DFT results

## SrZr2N3 (P63mc)
r2SCAN results
shear modulus: 120 GPa
Young modulus: 296 GPa

## Ni5O6 (Cm)
r²SCAN+U+rVV10 results
ρ: 6.47 g/cm³
energy relative to the most stable decomposition products: 78 meV per atom